compound & symmetry & system & theory & shortest oxygen-silicon distance [Å] & off-centre shift of oxygen relative to its lattice site [Å] \\
\hline
NiSi & Pnma, #62 & N-O pair (N off-centre on a vacant Ni site and O off-centre on a vacant Ni site), MnP type structure, 96-site supercell, 3.24 Å apart, on lattice sites 3.34 Å apart, sharing 1 host neighbour, N beside 3 Si and 1 Ni, O beside 3 Si & r²SCAN & 1.74 & 1.12 \\